DFT results

Compound & Space group & System & Theory & Remark & Result \\
\hline
NiAl$_{2}$ & #71 & (001) surface, 8.0 Å film & MEAM (force field) & - & surface energy σ 1.12 J/m² \\
HfTiSe$_{4}$ & #12 & sheet, 1 layer & PBE+D3(BJ) & - & vacuum work function 5.21 eV \\
Al$_{5}$InTeSe$_{3}$S$_{2}$ & - & sheet & DFT-PBE & doubtful & CBM depth below vacuum 3.73 eV \\
SrCaPb$_{2}$Ti$_{4}$O$_{12}$ & #139 & - & DFT-r2SCAN & - & theoretical energy gap 2.32 eV \\
Hf2Si3C5 & Cm & V substituting for Hf (site 1 of 2), 1 in 6 & DFT-r2SCAN & - & a 5.602 angstrom; b 3.234 angstrom; cell length c 13.62 angstrom; mean dopant-site bond length (CN = 4) 1.965 angstrom; relative change in volume per atom -2.447 % \\
CdHgSe$_{2}$ & #31 & (100) surface, 11.0 Å film & DFT-PBE & - & CBM depth below vacuum 4.68 eV \\
SnGe & #164 & (10$\bar{1}$0) surface, 11.3 Å film, hydrogen-capped & DFT-PBE & - & vacuum work function 4.39 eV \\
Al$_{2}$NP & #160 & (11$\bar{2}$0) surface, 3.4 Å film & PW91 & - & VBM depth below vacuum 5.77 eV \\